| crystal | symmetry | case | functional | remark | result |
|---|---|---|---|---|---|
| interstitial Rh in a-SiN:H with 20 at.% H | - | charge +1, mean over cells | DFT (r2SCAN) | the glass is a bond-switching model; a saddle is unconfirmed | QTAIM charge of Rh at the transition state of migration 0.20 e; total magnetic moment at the transition state of migration 0 Bohr magnetons; Rh nearest-neighbor distance at the top of the migration barrier 1.90 Å; transition-state strain energy of the glass matrix for migration 2.40 eV |
| bare Rh(111) surface | - | surface Rh atom (bonded to 2 H and 9 Rh; 0.1 Å above the adsorbate-free surface's top heavy atom; one of 2 alike) beside reacted Si2H6 (split into H2Si2 (on Rh) and 4 × H (on Rh)), coverage 1.01 per nm² | r2SCAN on r2SCAN+rVV10 geometries | other products may be lower | net Bader charge of the rhodium atom in the ground state 0.04 e; final-state partial charge on Rh from Bader analysis, including the charge of the core hole -0.09 e |
| amorphous TiB2 with one Ti atom replaced by Rh | - | mean over sites | DFT (r2SCAN) | a learned potential made the glass | net atomic charge of Rh from Bader analysis -0.33 e; atomic volume of Rh from Bader analysis 15.7 Å³; magnetic moment per Rh atom 0.0 Bohr magnetons; nearest-neighbor distance of Rh 2.19 Å |
| copper | Fm-3m | cleavage along a (111) plane doped with Rh at Cu sites, 4.52 Rh per nm² or 1 per 4 primitive cells of the plane, neutral cell, cut between atomic planes 2.06 Å apart, with Rh in the crystal before cleaving | DFT (r2SCAN) | - | q_Bader(Rh) -0.44 e; shortest rhodium-copper distance 2.527 Å; dilation normal to the plane of the sheet 0.06 Å |
| amorphous Ti35Al15N50 with one Ti atom replaced by Rh | - | mean over sites | DFT (r2SCAN) | a learned potential made the glass | net atomic charge of Rh from Bader analysis 0.18 e; atomic volume of Rh from Bader analysis 17.0 Å³; magnetic moment per Rh atom 0.0 Bohr magnetons; nearest-neighbor distance of Rh 2.04 Å |
| single Rh atom on freestanding 1T-TiS2 monolayer with two S vacancies at nearest sites on opposite faces | - | where it lands | r2SCAN+rVV10 | - | net atomic charge of Rh from Bader analysis -0.63 e; distance of closest approach between Rh and S atoms 2.33 Å; distance of closest approach between Rh and Ti atoms 2.42 Å |
| Rh_i in amorphous Zr41Si11N48 | - | relaxed from the largest voids, mean over sites | DFT (r2SCAN) | a learned potential made the glass | net Bader charge on Rh in the relaxed resting position -0.78 e; Rh Bader volume at the local minimum 21.5 Å³; m_Rh at the local minimum 0.0 Bohr magnetons; minimum interatomic distance to Rh at its resting site 2.18 Å |
| Rh on W's site in amorphous Ru46W28N26 | - | mean over sites | DFT (r2SCAN) | a learned potential made the glass | net atomic charge of Rh from Bader analysis 0.09 e; atomic volume of Rh from Bader analysis 14.4 Å³; magnetic moment per Rh atom 0.0 Bohr magnetons; nearest-neighbor distance of Rh 2.05 Å |
| Rh adatom on free-standing 1H-WS2 monolayer with a WS_6 vacancy, one W removed with all six nearest S | - | where it lands | r2SCAN+rVV10 | - | net atomic charge of Rh from Bader analysis -0.56 e; Rh magnetic moment (Hirshfeld) 0.01 Bohr magnetons; total magnetization 1 Bohr magnetons; distance of closest approach between Rh and W atoms 2.47 Å |
| Rh_i in amorphous Al2O3 | - | charge +1, mean over cells' lowest sites | DFT (r2SCAN) | a learned potential made the glass | net atomic charge of Rh from Bader analysis 0.40 e; total magnetization 0.5 Bohr magnetons |
| titanium disilicide | Fddd | vacancy-assisted rhodium migration, on Ti's site, paired with a vacancy of Ti, axes a < b < c | DFT (r2SCAN) | - | q_Bader(Rh) at the transition state -0.91 e; magnetic moment of Rh at the transition state 0.0 Bohr magnetons; relaxation volume at the saddle point 2.5 Å³; minimum Rh-Si distance at the transition state 2.45 Å; minimum Rh-Ti distance at the transition state 3.11 Å |
| Rh_i in amorphous HfO2 | - | charge +3, mean over cells' lowest sites | DFT (r2SCAN) | a learned potential made the glass | net atomic charge of Rh from Bader analysis 1.28 e; total magnetization 0 Bohr magnetons |
| scandium trialuminide | Pm-3m | vacancy-assisted rhodium migration, on Al's site, paired with a vacancy of Al | DFT (r2SCAN) | - | q_Bader(Rh) at the transition state -2.74 e; magnetic moment of Rh at the transition state 0.0 Bohr magnetons; relaxation volume at the saddle point 0.8 Å³; minimum Rh-Al distance at the transition state 2.41 Å; minimum Rh-Sc distance at the transition state 2.95 Å |
| an extra Rh atom in organosilicate glass (SiCOH) with one methyl group to each Si | - | charge 0, mean over cells | DFT (r2SCAN) | the glass is a bond-switching model | QTAIM charge of Rh at the transition state of migration 0.11 e; total magnetic moment at the transition state of migration 1 Bohr magnetons; Rh nearest-neighbor distance at the top of the migration barrier 1.83 Å; transition-state strain energy of the glass matrix for migration 0.39 eV |
| Rh single atom on freestanding graphene with a V6 hole (one C6 ring removed) edged by 6 substitutional N atoms | - | where it lands | r2SCAN+rVV10 | - | net atomic charge of Rh from Bader analysis 0.68 e; Rh magnetic moment (Hirshfeld) 0.00 Bohr magnetons; total magnetization 0 Bohr magnetons; distance of closest approach between Rh and N atoms 1.99 Å |
| Rh_i in amorphous Ni50Ta50 | - | relaxed from the largest voids, mean over sites | DFT (r2SCAN) | a learned potential made the glass | net Bader charge on Rh in the relaxed resting position -1.15 e; Rh Bader volume at the local minimum 17.5 Å³; m_Rh at the local minimum 0.0 Bohr magnetons; minimum interatomic distance to Rh at its resting site 2.48 Å |
| Rh_i in amorphous Ru50Zr50 | - | relaxed from the largest voids, mean over sites | DFT (r2SCAN) | a learned potential made the glass | Bader charge of Rh at the transition state of the easiest hop -1.31 e; VB(Rh) at the TS of the lowest-Ea hop 21.0 Å³; magnetic moment of Rh at the easiest hop's saddle 0.0 Bohr magnetons; nearest-neighbor distance of Rh at the saddle point of the lowest-barrier hop 2.50 Å |
| an extra Rh atom in amorphous W4N | - | relaxed from the largest voids, mean over sites | DFT (r2SCAN) | a learned potential made the glass | net Bader charge on Rh in the relaxed resting position -0.78 e; Rh Bader volume at the local minimum 16.0 Å³; m_Rh at the local minimum 0.0 Bohr magnetons; minimum interatomic distance to Rh at its resting site 2.26 Å |
| monoclinic hafnia | P2_1/c | Rh_i center, charge +3, atom: Rh with 6 O at 2.01 to 2.16 Å and 2 Hf at 2.59 Å, part of the defect | DFT (r2SCAN) | - | net Bader charge on Rh in the ground state 1.15 e |
| one Rh atom on free-standing monolayer GaSe with one Se vacancy in the upper face | - | where it lands from below | r2SCAN+rVV10 | - | net atomic charge of Rh from Bader analysis -0.07 e; Rh magnetic moment (Hirshfeld) 0.69 Bohr magnetons; total magnetization 1 Bohr magnetons; distance of closest approach between Rh and Ga atoms 2.23 Å; distance of closest approach between Rh and Se atoms 2.40 Å |
| one Rh atom on free-standing monolayer h-BN with a four-atom hole (one B and its three neighbours) | - | where it lands | r2SCAN+rVV10 | - | net atomic charge of Rh from Bader analysis -0.20 e; Rh magnetic moment (Hirshfeld) 0.76 Bohr magnetons; total magnetization 1 Bohr magnetons; distance of closest approach between Rh and B atoms 2.04 Å |
| amorphous TaC with one Ta atom replaced by Rh | - | mean over sites | DFT (r2SCAN) | a learned potential made the glass | net atomic charge of Rh from Bader analysis -0.14 e; atomic volume of Rh from Bader analysis 16.8 Å³; magnetic moment per Rh atom 0.0 Bohr magnetons; nearest-neighbor distance of Rh 2.09 Å |
| Rh_i in amorphous HfSiO4 | - | charge +2, mean over cells' lowest sites | DFT (r2SCAN) | a learned potential made the glass | net atomic charge of Rh from Bader analysis 1.07 e; total magnetization 1 Bohr magnetons |
| Rh_i in amorphous W50Si20N30 | - | relaxed from the largest voids, mean over sites | DFT (r2SCAN) | a learned potential made the glass | net Bader charge on Rh in the relaxed resting position -0.67 e; Rh Bader volume at the local minimum 16.2 Å³; m_Rh at the local minimum 0.0 Bohr magnetons; minimum interatomic distance to Rh at its resting site 2.21 Å |
| amorphous Ru50Ta50 with one Ru atom replaced by Rh | - | mean over sites | DFT (r2SCAN) | a learned potential made the glass | net atomic charge of Rh from Bader analysis -0.99 e; atomic volume of Rh from Bader analysis 16.8 Å³; magnetic moment per Rh atom 0.0 Bohr magnetons; nearest-neighbor distance of Rh 2.54 Å |
| one Rh atom on free-standing pristine hexagonal bilayer SiO2 | - | where it lands | r2SCAN+rVV10 | - | net atomic charge of Rh from Bader analysis 0.05 e; Rh magnetic moment (Hirshfeld) 1.01 Bohr magnetons; total magnetization 1 Bohr magnetons; distance of closest approach between Rh and O atoms 2.49 Å; distance of closest approach between Rh and Si atoms 3.02 Å |
| molybdenum | Im-3m | Rh_Mo center | DFT (r2SCAN) | - | q_Bader(Rh) -0.96 e; μ(Rh) 0.0 Bohr magnetons; V_rel -1.7 Å³; shortest rhodium-molybdenum distance 2.76 Å |
| Rh_i in a-SiCN:H ([H] = 39 at.%) | - | charge -1, mean over cells' lowest sites | DFT (r2SCAN) | the glass is a bond-switching model | net atomic charge of Rh from Bader analysis -0.68 e; total magnetization 0 Bohr magnetons |
| Rh_i in amorphous Ta36Si14N50 | - | relaxed from the largest voids, mean over sites | DFT (r2SCAN) | a learned potential made the glass | net Bader charge on Rh in the relaxed resting position -0.47 e; Rh Bader volume at the local minimum 18.3 Å³; m_Rh at the local minimum 0.0 Bohr magnetons; minimum interatomic distance to Rh at its resting site 2.09 Å |
| an extra Rh atom in amorphous Si3N4 | - | charge +3, mean over cells' lowest sites | DFT (r2SCAN) | a learned potential made the glass; charge or spin leaves the guest in some cells; the guest binds to a flaw of the glass in some cells | net atomic charge of Rh from Bader analysis 0.90 e; total magnetization 0.5 Bohr magnetons |
| an extra Rh atom in amorphous W2N | - | relaxed from the largest voids, mean over sites | DFT (r2SCAN) | a learned potential made the glass | net Bader charge on Rh in the relaxed resting position -0.49 e; Rh Bader volume at the local minimum 17.0 Å³; m_Rh at the local minimum 0.0 Bohr magnetons; minimum interatomic distance to Rh at its resting site 2.25 Å |
| Rh on Ta's site in amorphous Ta50C25N25 | - | mean over sites | DFT (r2SCAN) | a learned potential made the glass | net atomic charge of Rh from Bader analysis -0.23 e; atomic volume of Rh from Bader analysis 16.9 Å³; magnetic moment per Rh atom 0.0 Bohr magnetons; nearest-neighbor distance of Rh 2.04 Å |